First-principles data

Compound; Symmetry; Case; Method; Result
gaseous [Hf(OEt)4]2; -; -; PBE0-D3(BJ); "shortest Hf-O distance (centre to ligand) 1.927 Å; longest Hf-O distance (centre to ligand) 2.194 Å; intrinsic atomic orbital charge on the central Hf 1.55 e; Bader charge on the central Hf 2.71 e; distance between the two central atoms 3.544 Å"
hafnium oxide; P21/c, monoclinic; baddeleyite phase, a < b < c, β = 100°, uniaxial compression along [100], all other stress components relaxed; DFT-r2SCAN; "shortest Hf-O distance (among the unstrained crystal's neighbours, at the highest stress) 2 Å; longest Hf-O distance (among the unstrained crystal's neighbours, at the highest stress) 2.26 Å; shortest O-O distance (among the unstrained crystal's neighbours, at the highest stress) 2.4 Å; longest O-O distance (among the unstrained crystal's neighbours, at the highest stress) 2.57 Å"
gaseous Hf(OEt)4; -; name: tetraethoxohafnium; ωB97X-D3(BJ); "shortest Hf-O distance (center to ligand) 1.929 Å; longest Hf-O distance (center to ligand) 1.940 Å; smallest O-Hf-O angle 108 degrees; largest O-Hf-O angle 110 degrees"
gaseous Hf(OMe)4(PMe3); -; -; PBE0-D3(BJ); "shortest Hf-O distance (centre to ligand) 1.926 Å; longest Hf-O distance (centre to ligand) 1.966 Å; Hf-P distance (centre to ligand) 2.836 Å; intrinsic atomic orbital charge on the central Hf 1.49 e; Bader charge on the central Hf 2.66 e"
gaseous [Hf(OiPr)4]2; -; -; PBE0-D3(BJ); "shortest Hf-O distance (centre to ligand) 1.925 Å; longest Hf-O distance (centre to ligand) 2.205 Å; intrinsic atomic orbital charge on the central Hf 1.55 e; Bader charge on the central Hf 2.71 e; distance between the two central atoms 3.513 Å"